Simulation summary

1. ferroelectric Pca2_1 ZrO2(001) film sandwiched between W(110) electrodes under short-circuit conditions, 8 cation planes thick, bcc W strained to fit the film, abrupt single-domain model, polarization counted from cubic fluorite, with 1/2 O added for each outermost cation at its top interface, at the bottom electrode: LDA on r²SCAN+rVV10 geometries (remark: the same calculation in r2SCAN+rVV10 missed its lab check; includes any change in the interface's bonding) n-type SBH difference between polarization states (away from minus toward the electrode) -0.34 eV
2. monoclinic hafnium oxide, complex formed by substitutional La on the Hf site and substitutional Zr on the Hf site (La_Hf–Zr_Hf), charge +2, spin 3/2, about C1 symmetry, nucleus: La with 7 O at 2.34 to 2.42 Å, part of the defect, 4.31 Å from the atom with the most spin: DD-PBE0 on HSE06 geometries (remark: the isotropic part lacks core polarization) ¹³⁹La isotropic hyperfine coupling constant 67.1 MHz, ¹³⁹La dipolar hyperfine term A_dip (A∥ = A_iso + 2A_dip) -10.2 MHz
3. pristine MgO(100), one impact of a neutral 15 eV Ar atom, θ = 0°, impact point 0.1 Å from the topmost atom, O, trajectory 0.09 Å from top-level O and 0.10 Å from Mg lying 2.1 Å beneath the top, T = 0 K: r²SCAN molecular dynamics (remark: the total energy wasn't well conserved; one trajectory, not a mean) E_kin of the remaining atoms at the final time step (205 fs) 5.63 eV, end-of-run PE gain (after 205 fs) 3.72 eV, energy extracted by the damping forces emulating the rest of the solid over the whole 205 fs run 2.57 eV
4. transition state for gas-phase ligand exchange between AlH(C2H5)2 and SiH4 to give AlH2(C2H5) and SiH3CH2CH3, on the singlet surface: ωB97X-D3(BJ) distance between the Al and C atoms of the bond being broken 2.11 Å, Al-C Mayer bond order (breaking bond) 0.57, distance between the Si and H atoms of the bond being broken 1.68 Å, Si-H Mayer bond order (breaking bond) 0.44, Al···H separation in the nascent bond 1.66 Å, MBO of the forming Al–H bond 0.46
5. α-alumina (R-3c), complex formed by substitutional Y on the Al site and an O vacancy defect (Y_Al–v_O), total magnetic moment 0 μB for q = 0 and 1 μB for q = -1: DFT-HSE06 (remark: such values missed their lab check) spectral width of the emission at T = 0 K (h⁺ capture, initial q = -1) 0.67 eV
6. 4H-silicon carbide (P63mc), complex formed by substitutional Ga on the Si site and substitutional Mg on the Si site (Ga_Si–Mg_Si), 4H polytype, charge 0, spin 3/2, on the hexagonal site of Si and the quasi-cubic site of Si, about Cs symmetry, nucleus: Si with 4 C at 1.85 to 1.88 Å, 5.02 Å from the atom with the most spin, mean of 2 alike: DD-PBE0 on HSE06 geometries (remark: the isotropic part lacks core polarization) isotropic HFCC of ²⁹Si 8.68 MHz, anisotropic ²⁹Si hyperfine constant b (A∥ = a + 2b) -0.30 MHz
7. hydroxylated α-cristobalite SiO2(101) (single silanols, 4.9 OH/nm²), band of the bend of OH bonded to Si (mixed with the Si-O stretch of OH bonded to Si; motion of the slab's own bonds; 4 modes per cell) at the reacting site after the step O-H* + SiMe3Cl → O-SiMe2Cl* + CH4, cell area 1.6 nm²: DFT-PBEsol (remark: not checked against measurements; the product may have lower forms) infrared band strength per cell for out-of-plane polarisation 280 km/mol
8. Pt_Ta in a-Ta50N32O18, mean of the per-site values: DFT-r2SCAN (remark: not checked against measurements; a learned potential made the glass) substitution energy relative to bulk Pt and bulk Ta 0.98 eV
9. the aqueous half-reaction [SnCl2(H2O)4]²⁺ + 2 e⁻ ⇌ [SnCl2(H2O)] + 3 H2O: PBE0-D3(BJ)/SMD//B3LYP-D4 with 12 explicit outer waters (remark: the method's mean absolute error on like measurements is 0.19 V) standard reduction potential E° versus the standard hydrogen electrode 0.37 V
10. Si3Ge (P-4m2) with a substitutional Te concentration of 1.9×10²⁰/cm³ (0.521% of Si lattice sites), ordered alloy, neutral dopants (periodic supercell), site neighbored by 2 Si and 2 Ge, pristine r2SCAN lattice, site symmetry mm2: DFT-r2SCAN (remark: the same calculation in HSE06 missed its lab check; another form is close in energy, and other methods may prefer it) SOC-induced change in the optical effective mass (undoped host, rigid-band approximation, same electron concentration) 0.0 %
11. rutile germanium dioxide, complex formed by substitutional Al on the Ge site and substitutional Al on the Ge site (Al_Ge–Al_Ge), charge 0, spin 1, about Cs symmetry, nucleus: O with 2 Ge at 1.85 to 1.89 Å and 1 Al at 1.89 Å, 2.67 Å from the atom with the most spin, mean of 2 alike: DFT-HSE06 atomic p spin population ρp (PAW sphere) 0.032 electrons
12. platinum dialuminide (PtAl2) (Fm-3m), O hopping between interstitial positions, H2O/H2 atmosphere at 1 bar per gas, treated as a dilute solid solution with no compound precipitation: PBEsol + harmonic transition-state theory on rescaled r²SCAN geometries and vibrations (remark: not checked against measurements; the lowest interstitial has a host atom off its site, which may take a high barrier to reach; in the undisturbed crystal it would dissolve less, bind to vacancies more strongly and perhaps move faster; reaching this path from the most stable site may cost more; beyond the dilute limit, so only a formal value) log10 permeability in atoms/(m·s) at 400 °C 12.6, log10 permeability in atoms/(m·s) at 800 °C 15.7